With r²SCAN, we obtain for Rb$_{3}$TeO$_{3}$F$_{3}$ (R3) a lowest optical phonon frequency at Γ (imaginary shown as negative) of 47.89 cm-1, an ε$_{∞}$ (isotropic average) of 2.391, a n$_{avg}$ (long-wavelength limit, mean over directions) of 1.546 and a n$_{e}$ − n$_{o}$ of -0.013.